First-principles data

Formula, Symmetry, Theory, Remark, ΔH_mix relative to SiO2 (P6222) and CO2 (P6222) [meV/atom]
Si2CO6, "C222, orthorhombic", DFT (r2SCAN), doubtful: it includes the strain energy of another functional's geometry, -10.68